Computed values

- Y2Au2Bi in No. 127: HSE06 (remark: doubtful: it includes the strain energy of another functional's geometry) E_form -0.9 eV atom⁻¹
- GeSi13 in R3, neutral H interstitial, 28-atom cell: r2SCAN computed largest energy gap near the Fermi level 0.652 eV, computed energy separation between the highest filled and lowest empty states 0.000 eV
- V4NiGa in Cmmm: r2SCAN density of states N(E) averaged over approximately EF ± 0.2 eV 0.670 states/eV per atom
- β-Al2TiO5 in Cmcm, Se substituting for Al, 1 in 12: PBEsol substitutional energy 8.6 eV